First-principles data

Calculations on Ba24Sr11TiO36 (P1, triclinic) with r²SCAN yield an incompressibility of 75 GPa. Calculations on CaGaSn (P63/mmc) with r²SCAN yield an incompressibility of 47 GPa.